{"formula": "sapphire (Al2O3)", "case": "Cr on the Al site, charge -1, spin 2, about C1 symmetry, nucleus: Cr with 6 O at 1.97 to 2.20 Å, part of the defect and with the most spin", "xc": "HSE06", "remark": "not checked against measurements", "⁵³Cr quadrupole coupling constant [MHz]": -37.6, "ηQ": 0.37}